As12 La1 Os4 [#204], neutral As_i defect, relative to the pure elements, supercell of 34 atoms
functional: rev-vdW-DF2
remark: doubtful: it includes the strain energy of another functional's geometry
defect formation energy: 3.47 eV